r2SCAN+rVV10 gives PrTe2Se in Cmcm (remark: 4f levels left out) an exfoliation energy of 23.8 meV/Å², an exfoliation energy of 55 meV/atom, a layer states at Fermi level of 0.16 per eV per atom, a layer work function of 4.89 eV and a layer thickness between outermost nuclei of 9.03 Å. r²SCAN gives a (1 0 0) slab of CuLaOS in P4/nmm (outermost layer CuLaOS, subsurface CuLaOS) an outer atoms move out from slab middle (La) of -0.12 Å, an outer atoms move out from slab middle (Cu) of -0.61 Å, an outer atoms move out from slab middle (O) of 0.16 Å and an outer atoms move out from slab middle (S) of -0.01 Å. HSE06 gives a (1 1 0) slab of InAgTeSe in I2_12_12_1 (outermost layer AgInTe2, subsurface AgInSe2, from the bulk band edges) an ionization potential of 5.7 eV. r²SCAN gives the (101) surface of Nb4CrSi3 in I4/mcm (ending in Nb over Si) a moment within spheres of topmost atoms (Cr) of 3.15 μB. r²SCAN gives a (1 0 3) slab of Ti2Sr2As2OF2 in I4/mmm (outermost layer As, subsurface F, from the bulk band edges) an electron affinity of 3.5 eV. r2SCAN with HSE06 band edges gives Cl at an interstitial site in m-ZrO2 (remark: further charges may be stable) a zero phonon line (electron capture at charge 0) of 3.32 eV, a relaxation energy (electron capture at charge 0) of 1.42 eV, a mean phonon energy (electron capture at charge 0) of 49 meV, a lower bound on the Huang Rhys factor (electron capture at charge 0) of 28.9, a classical barrier to nonradiative capture (electron capture at charge 0) of 0.64 eV and an emission peak if radiative (electron capture at charge 0) of 1.90 eV. r2SCAN+rVV10 predicts that the (100) surface of K3SbSe3 in P213 (ending in Se over 2 K) has an outer atoms move out from slab middle (Se) of 0.05 Å. r2SCAN with HSE06 band edges gives a Ga-on-Ca antisite defect in Ga2CaS4 in Fddd (on the 8a site, fractional coordinates 0.12, 0.12, 0.12) a zero phonon line (electron capture at charge 0) of 2.39 eV, a relaxation energy (electron capture at charge 0) of 0.81 eV, a mean phonon energy (electron capture at charge 0) of 25 meV, a lower bound on the Huang Rhys factor (electron capture at charge 0) of 32.2, a classical barrier to nonradiative capture (electron capture at charge 0) of 0.77 eV and an emission peak if radiative (electron capture at charge 0) of 1.58 eV. r²SCAN gives the (111) surface of Sr4AlTaO8 in Cmmm (ending in half a plane of O over 2 Sr) an empty surface states below conduction bottom of 0.64 eV and a tensile surface stress averaged over directions of 1.1 N/m. HSE06 predicts that the (10-14) surface of TlPrTe2 in R-3m (ending in Te over TlPr, from the bulk band edges) (remark: 4f levels left out) has an ionization potential of 4.2 eV. r2SCAN with HSE06 band edges predicts that a F-for-O substitution in perovskite RhLaO3 (Wyckoff 8d, x = 0.2, y = 0.55, z = 0.7) (remark: further charges may be stable) has an emission width at 300 K (hole capture at charge 0) of 0.34 eV. r2SCAN with HSE06 band edges predicts that Fe at an interstitial site in alpha-AlF3 has a unpaired electrons (charge +3) of 5, a unpaired electrons (charge +2) of 4, a unpaired electrons (charge +1) of 3 and a unpaired electrons (charge -1) of 3.